Calculated properties

ScMg<sub>2</sub>CSb (P4/mmm); HSE06 hybrid DFT; theoretical bandgap energy 0.00 eV